With AM05, we obtain for Sc2In2GaN5 [R3m] (remark: doubtful: it includes the strain energy of another functional's geometry) a formation enthalpy of -0.67 eV per atom.
With r2SCAN meta-GGA, we obtain for Cs2UI6 [Fm-3m] a formation enthalpy of -1.63 eV per atom.
Calculations on Ru2Co2Ni5 [C2/m] with BEEF-vdW (remark: doubtful: it includes the strain energy of another functional's geometry) yield a formation enthalpy of 0.13 eV per atom.
Calculations on Nb4MoSi3C8 [P3m1] with PET-OMat-S (machine-learned potential) yield a formation enthalpy of 0.18 eV per atom.
Calculations on ordered TiPdCuGa<sub>0.5</sub>Al<sub>0.25</sub>In<sub>0.25</sub> [I-42m] with r2SCAN meta-GGA yield a formation enthalpy of -0.49 eV per atom.
With DFT (PBEsol), we obtain for FeRhPtNi [Pmmm] a formation enthalpy of -0.11 eV per atom.
With DFT-LDA, we obtain for Sn2S3Se [C2/m] (remark: doubtful: it includes the strain energy of another functional's geometry) a formation enthalpy of -0.47 eV per atom.
Calculations on Nd<sub>3</sub>Fe<sub>3</sub>Ge<sub>7</sub> [Amm2] with DFT (PBE) yield a formation enthalpy of -0.49 eV per atom.
With HSE06 hybrid DFT, we obtain for Sr2CoO2ClI [I4mm] (remark: doubtful: it includes the strain energy of another functional's geometry) a formation enthalpy of -2.26 eV per atom.
Calculations on Tl<sub>2</sub>MnSiSe<sub>4</sub> [I-42m] with DFT (PBEsol) yield a formation enthalpy of -0.40 eV per atom.
With PBEsol+D3(BJ), we obtain for Ca<sub>4</sub>CdPb<sub>2</sub> [R-3m] a formation enthalpy of -0.55 eV per atom.
With BEEF-vdW, we obtain for ordered In<sub>0.5</sub>Al<sub>0.5</sub>As<sub>0.25</sub>Sb<sub>0.75</sub> [Fmm2] a formation enthalpy of -0.16 eV per atom.